DFT results

Task: estimate the r²SCAN + T-matrix and Boltzmann transport result for a Zr substitutional on B in c-BN (+1 charge state, excluding phonon scattering by free carriers) (remark: this method missed its lab check on dopants that give free carriers; the defect's scattering is probably a little low).
Answer: lattice thermal conductivity at 300 K (1e17 defects/cm³) 808 W/(m K), lattice thermal conductivity at 300 K (1e18 defects/cm³) 772 W/(m K), lattice thermal conductivity at 300 K (1e19 defects/cm³) 614 W/(m K), lattice thermal conductivity at 300 K (1e20 defects/cm³) 270 W/(m K) and lattice thermal conductivity at 300 K (1e21 defects/cm³) 65.7 W/(m K)

Q: What does r²SCAN-D4//ωB97X-D3(BJ) give for the exchange reaction TiI4(g) + Si2H6(g) → TiHI3(g) + SiH3SiH2I(g) (remark: not checked against measurements)?
A: The reaction enthalpy at 298 K is 102.3 kJ/mol.

Q: What does TASK give for a near-interface C dangling bond with three Si back-bonds at Al2O3/4H-SiC(0001) (d = 1.0 Å into 4H-SiC, interface 2: Al2O3/C-face 4H-SiC(000-1)) (remark: one site in one model; the same calculation in HSE06 failed its lab check)?
A: The effective correlation energy U (charge 0) is 1.35 eV.

Task: estimate the r²SCAN-D4//ωB97X-D3(BJ) result for dissociative electron ionisation of an isolated InF(OH) molecule into InF⁺, neutral OH and 2 outgoing electrons (remark: not checked against measurements).
Answer: thermochemical threshold energy at 0 K 11.51 eV

Q: What does transition-state theory on r²SCAN+rVV10 give for (cyclopentadienyl)tris(dimethylamido)hafnium adsorbed on a full inhibitor layer of pyridine (bound by pyridine → C5H4N* + ½ H2; 4.7 per nm²), less one molecule per cell, on bare Cu(111) (1.48 nm² cell) (remark: not checked against measurements; with estimated vibrations)?
A: The Arrhenius activation energy of molecular desorption (250 °C) is 0.81 eV, the log10 of the prefactor of molecular desorption in s⁻¹ (250 °C) is 19.1, the log10 of the rate constant of molecular desorption in s⁻¹ (150 °C) is 9.4, the log10 of the rate constant of molecular desorption in s⁻¹ (250 °C) is 11.3 and the log10 of the rate constant of molecular desorption in s⁻¹ (350 °C) is 12.6.

Task: estimate the r²SCAN-D4/SMD//B3LYP-D4 result for the solution-phase reaction H2O + Sc(OH)2(NHSc(OH)2(H2O))(H2O) → Sc(OH)2(NH2)(H2O) + Sc(OH)3(H2O) (H2O solvent) (un-ionized molecules at 1 M in pure water, without explicit solvation) (remark: checked against only a few measurements).
Answer: Gibbs energy of reaction at 25 °C -45.8 kJ/mol

Q: What does DD-PBE0 give for N on O's site in amorphous In-Zn oxide (In:Zn = 1:5) (at an O site originally bonded to Zn at 1.93 Å, Zn at 1.99 Å, Zn at 2.04 Å, Zn at 2.07 Å) (remark: a learned potential made the glass; not checked against measurements, and a related check on crystals missed; one site in one model)?
A: The transition level below conduction band (+1/-1) is 0.56 eV and the transition level above valence band (+1/-1) is 2.11 eV.

Q: What does HSE06 on r²SCAN geometries give for an In atom (neighbours O at 2.06, 2.07, 2.07, 2.24 and 2.36 Å; nearest metal Ga at 3.05 Å; 3.46 Å from the defect) at an O vacancy (charge +1; the missing O was bonded to 1 In, 1 Ga and 1 Zn; nearest metals Ga at 1.7 Å, Zn at 2.0 Å, In at 2.5 Å, Ga at 3.1 Å and In at 3.5 Å) in In-Ga-Zn oxide (amorphous, 1:3:2 metal atomic ratio) (remark: a learned potential made the glass; this form is never the stable one in HSE06)?
A: The net s spin on the atom (in its PAW sphere) is -0.001 electrons, the net p spin on the atom (in its PAW sphere) is -0.002 electrons and the net d spin on the atom (in its PAW sphere) is 0.000 electrons.

Q: What does LAK + Landauer transport give for Sn at the Σ5 (210)[001] symmetric tilt grain boundary in fcc Ir (Ir-site substitution, solute areal density 6.05 nm⁻²) (remark: the same calculation in r2SCAN missed its lab check on pure metals' clean boundaries; may not be converged)?
A: The specific resistance added to the clean boundary's is 0.55 fΩ m², the specific resistance is 1.04 fΩ m², the mean electron reflection probability is 67.7 % and the Landauer conductance per area is 0.6537 ×10¹⁵ S/m².

Q: What does PBEsol (partly with r²SCAN force constants) + T-matrix and Boltzmann transport give for an Er substitutional on Al in AlN (defect charge q = 0, n_def = 1 × 10^20 cm^-3, T = 300 K, RTA solution) (remark: the same calculation in r2SCAN missed its lab check)?
A: The phonon frequency (below which 50% of the heat is carried) is 7.0 THz and the phonon mean free path (below which 50% of the heat is carried) is 44 nm.

Task: estimate the DD-r²SCAN result for a Ge vacancy in Ge (spin-polarized, total moment 1 μB at charge state -1 and 2 μB at charge state -2, not the lowest-energy structure but a metastable one at charge state -1) (remark: the spin is unsure; depends on the cell's size; such values missed their lab check).
Answer: relaxation energy (charge -1, from the geometry of charge -2) 0.03 eV, Huang Rhys factor (charge -1, from the geometry of charge -2) 3.3, effective phonon energy (charge -1, along the -1/-2 configuration coordinate) 9 meV, relaxation energy (charge -2, from the geometry of charge -1) 0.04 eV, Huang Rhys factor (charge -2, from the geometry of charge -1) 6.1 and effective phonon energy (charge -2, along the -1/-2 configuration coordinate) 7 meV

Task: estimate the HSE06 ΔSCF on r²SCAN+rVV10 geometries result for a C atom (in C4H13N2Si; bonded to 3 H and N; one of 4 alike) of the adsorbed product of the step O-H* + SiH(NMe2)3 → O-SiH(NMe2)2* + HNMe2 on α-cristobalite SiO2(101) with 4.9 single silanols per nm² (coverage 0.61 per nm²) (remark: its lab check passed, but had no case like this; the product may have lower forms).
Answer: core-level C 1s binding energy (from the vacuum level of the adsorbate-free surface, calibrated to one measured line) 291.23 eV